First-principles data

1. monoclinic HfO₂ (space group #14), (010) face, 7.7 Å film: SevenNet-l3i5+D3(BJ) (machine-learned potential) (remark: doubtful: the cell's symmetry or starting geometry may have kept it from a lower structure) surface energy per unit area 2.6 J/m²